When Fe in an interstitial position (Fe_{i}) in GaInZnO4 (space group R3m, rhombohedral) (ordered model, charge +3, 5 unpaired electrons, no free-carrier scattering, 1e20 defects/cm³, averaged over directions) is calculated with r2SCAN + T-matrix and Boltzmann transport (remark: this method missed its lab check on dopants that give free carriers; the defect's scattering is probably a little low; leaves out scattering by the defect's spin or reorientation; the real, disordered material conducts heat much less well; probably a little high, from the phonon mesh), the reduction of the lattice thermal conductivity at 300 K is 33 % and the added thermal resistivity at 300 K is 20 m K/kW.

When Fe in an interstitial position (Fe_{i}) in 3C-SiC (space group F-43m, cubic) (charge +2, no free-carrier scattering, 1e20 defects/cm³) is calculated with r2SCAN + T-matrix and Boltzmann transport (remark: this method missed its lab check on dopants that give free carriers; the defect's scattering is probably a little low; may not be converged in the phonon mesh), the reduction of the lattice thermal conductivity at 300 K is 49 % and the added thermal resistivity at 300 K is 1.9 m K/kW.